1. Ca2Al2O5 (Ima2), Sc substituting for Ca, 1 in 8: PBEsol total spin magnetic moment of the cell 1 μB, largest single-site spin moment (m_max) 0.296 μB